{"formula": "Cd5ZnSSe5", "sg": "P3m1", "case": "-1% biaxial strain in the (0001) plane", "xc": "HSE06", "ε_zz (z normal to the (0001) plane) [%]": 0.815}
{"formula": "Cr1 Mo1 O6 V2", "sg": "R3", "case": "-1.6% (0001) biaxial strain", "xc": "PBEsol", "ε_zz (z normal to the (0001) plane) [%]": 1.504}
{"formula": "Al5 Ga1 In1 P7", "sg": "R3m", "case": "-1% (0001) biaxial strain", "xc": "HSE06", "ε_zz (z normal to the (0001) plane) [%]": 0.526}
{"formula": "ordered Hf0.2Ti0.8S2", "sg": "P-3m1", "case": "-1.5% (0001) biaxial strain", "xc": "r2SCAN+D3(BJ)", "ε_zz (z normal to the (0001) plane) [%]": 0.629}
{"formula": "InAl5P3Sb3", "sg": "P3m1", "case": "+1.6% biaxial strain in the (0001) plane", "xc": "r²SCAN", "ε_zz (z normal to the (0001) plane) [%]": -0.776}
{"formula": "Pt1 S6 Sn1 Ti1", "sg": "R3", "case": "+1% (0001) biaxial strain", "xc": "HSE06+D3", "ε_zz (z normal to the (0001) plane) [%]": -0.946}
{"formula": "Ru5 W2", "sg": "R-3m", "case": "-1.2% (0001) biaxial strain", "xc": "r²SCAN", "ε_zz (z normal to the (0001) plane) [%]": 0.779}
{"formula": "Hg3Zn5S6Se2", "sg": "P3m1", "case": "+1.6% biaxial strain in the (0001) plane", "xc": "r²SCAN", "ε_zz (z normal to the (0001) plane) [%]": -1.109}